Computed values

r2SCAN, against HSE06's band edges gives a substitutional In impurity at the Cd site in MgCd<sub>2</sub>Te<sub>3</sub> (Imm2) a depth of the impurity donor level below the bottom of the conduction band of 0.40 eV and a deepest defect level measured from the nearest band edge of 0.40 eV.